DFT-r2SCAN gives ZrPdAgAu (Pmn2$_1$) a mean atomic volume of 17 Å^3/atom. DFT-HSE06 gives RbNb$_3$O$_7$(O$_2$) (C2/m) an E$_f$ of -2.4 eV per atom. DFT-r2SCAN predicts that Mg2ZnAs2 (P3m1) has an E$_f$ of -0.6 eV per atom. DFT-r2SCAN predicts that NaNiBi (Pnma) has a calculated density of 7.62 g/cm³, a formation energy ΔE$_{cp}$ relative to the most competing phases of 158 meV/atom, a cohesion energy of 2.77 eV per atom and an electronic density of states at the Fermi level N(E$_F$) of 0.47 per eV per atom. DFT-r2SCAN gives the (221) surface of Co$_3$Si (Cmcm) an E$_{surf}$ of 2.1 J/m^2. DFT-r2SCAN gives the (111) surface of ordered ZrCoGa$_{1.5}$Al$_{3.5}$ (Cmm2) (non-spin-polarized) an E$_{surf}$ of 1.4 J/m^2. r2SCAN+rVV10 gives a (02-21) slab of rhombohedral LiAlZr6I12 (R-3, No. 148) an E$_{surf}$ of 0.3 J/m^2. DFT-r2SCAN gives La2BN3 (Cmcm) a modulus of rigidity of 53 GPa and an E of 141 GPa. DFT-r2SCAN predicts that Y$_2$RuCu (Fm-3m) has an incompressibility of 98 GPa. r2SCAN+U gives Ba$_2$CuO$_3$ (Immm) a magnetic moment of 0.0 μB per atom. DFT-r2SCAN gives LiHfPd (I4mm) an E$_f$ of -0.5 eV per atom. DFT-r2SCAN gives LaCeSn6 (Fm-3m) an E$_f$ of -0.5 eV per atom. DFT-r2SCAN gives MnNi$_2$CdSn (P3m1) (remark: the magnetic order is undecided) a magnetic moment of 0.0 μB per atom. BEEF-vdW, on RPBE's structures gives the (010) surface of Ir3CuSn4 (Pmn21) (slab: large) a BEEF-vdW hydrogen adsorption energy E$_{ads}$ of -0.21 eV, a BEEF-vdW sulfur adsorption energy E$_{ads}$ of -0.76 eV and a BEEF-vdW adsorption energy of H relative to that of S of 0.55 eV. r2SCAN+rVV10 gives tetragonal perovskite TiSnO$_3$ a modulus of rigidity of 45 GPa and an E of 115 GPa. DFT-r2SCAN gives tetragonal CsRuIrSi2 (I-4m2, No. 119) an incompressibility of 48 GPa.